Simulation summary

KAg3Cd(CN)6 (C2) was studied in DFT-r2SCAN, where its D_calc equals 3.05 g/cm³ and its atomization energy per atom equals 4.76 eV/atom.
Within DFT-r2SCAN, rhombohedral U2CAs (R-3m, rhombohedral) is found to have a D_calc of 11.56 g/cm³, an energy relative to competing phases of 115 meV per atom, an atomization energy per atom of 5.97 eV/atom and a DOS at the Fermi level of 0.47 per eV per atom.